We ran DFT (PBEsol) on a Bi atom occupying a Cd lattice site (BiCd) in RbCdZrF7 in Cmcm (site fraction 1/4) and found that its net spin magnetic moment per cell is 1 Bohr magnetons.

When a neutral Cu interstitial in MgMoO4 in Cmcm (36-atom cell) is calculated with r²SCAN+rVV10, the net spin magnetic moment per cell is 1 Bohr magnetons and the largest atomic spin magnetic moment is 0.451 Bohr magnetons.

We ran r2SCAN meta-GGA on a neutral Cl vacancy defect (VCl) in Cs2TeCl4Br2 in I4/mmm (36-atom supercell) and found that its net spin magnetic moment per cell is 1 Bohr magnetons and its largest atomic spin magnetic moment is 0.360 Bohr magnetons.

When Sb substituting for Te (site 1 of 4) in VTe2 in P-6m2 (4.17% Sb) is calculated with HSE06+D3(BJ), the net spin magnetic moment per cell is 13.76 Bohr magnetons and the largest atomic spin magnetic moment is 1.796 Bohr magnetons.